According to r2SCAN, a neutral Rh vacancy (V_Rh) in ThCr2Si2-type As2Rh2Sr (Rh-rich growth conditions) has a formation energy before geometry optimization of 1.40 eV and a net magnetic moment change Δμ of 0.0 μ_B.
According to r²SCAN+rVV10 with HSE06 band edges, a C dopant on an As site (C_As) in AsK2Mg2P (P4mm) (in the growth environment that most promotes this defect) has an E_form (E_F at midgap) of 2.34 eV.
At the r²SCAN with HSE06 band edges level, a Ru dopant on a Ti site (Ru_Ti) in PZT 50/50 (Pb2ZrTiO6) (R3m) shows a no. of unpaired electrons for defect charge -2 of 0.00.
According to HSE06, the (010) surface of MnO6Se2Sr (P21/c) (O-terminated, with half a plane of Se, O and SrO beneath, from the bulk band edges) has an electron affinity (EA) of 2.41 eV.
According to r²SCAN with HSE06 band edges, O vacancy in delafossite CuGaO2 (R-3m) (remark: further charges may be stable) has a (2+/+) level relative to the valence band maximum of 0.40 eV, a (2+/+) level's depth below the conduction band minimum of 2.05 eV, a (+/0) level relative to the valence band maximum of 0.70 eV and a (+/0) level's depth below the conduction band minimum of 1.75 eV.
According to r2SCAN, the (10-10) surface of AgZnScF6 (P-31c) (ending in Zn (out of ZnSc) over half a plane of F, half a plane of F, Sc (out of ZnSc) and Ag2F4, from the bulk band edges) has an electron affinity (EA) of 2.30 eV.
According to r²SCAN+rVV10 with HSE06 band edges, a Te antisite on the Cd site (Te_Cd) in ordered CdTe0.25Se0.75 (P-43m) (in the growth environment that most promotes this defect) has an E_f(q = +2, E_F = E_VBM) of 0.70 eV, an E_f(q = +1, E_F = E_VBM) of 1.04 eV, an E_f(q = 0, E_F = E_VBM) of 1.65 eV, an E_f(q = -1, E_F = E_VBM) of 3.12 eV and an E_f(q = -2, E_F = E_VBM) of 4.71 eV.
According to r²SCAN+rVV10 with HSE06 band edges, O on As's site in MgSnAsP (I212121) (in the growth that favours it most) has an E_f(q = +1, E_F = E_VBM) of 2.23 eV, an E_f(q = 0, E_F = E_VBM) of 2.80 eV and an E_f(q = -1, E_F = E_VBM) of 3.71 eV.
At the HSE06 level, a Rh dopant on a Zn site (Rh_Zn) in indium gallium zinc oxide (ZnInGaO4) (R3m) (remark: further charges may be stable) shows a (3+/2+) level relative to the valence band maximum of 0.56 eV, a (3+/2+) level's depth below the conduction band minimum of 2.47 eV, a (2+/+) level relative to the valence band maximum of 1.13 eV, a (2+/+) level's depth below the conduction band minimum of 1.90 eV, a (+/0) level relative to the valence band maximum of 2.83 eV and a (+/0) level's depth below the conduction band minimum of 0.20 eV.
At the r2SCAN level, the (10-14) surface of Ge5Rh9Y4 (R-3m) (terminated by half a plane of Y, with Y and RhGe beneath) shows a WF of 3.85 eV.
According to r²SCAN with HSE06 band edges, a F dopant on an O site (F_O) in BaO8TeV2 (P21/c) (Wyckoff position 4e (0.37, 0.54, 0.95), at the chemical potential limit most favorable to the defect) has an E_form (E_F at midgap) of 0.60 eV.
According to r2SCAN, the (110) surface of GdBiO4 (C2/c) (ending in O over Bi) has a surface energy σ of 1.14 J/m².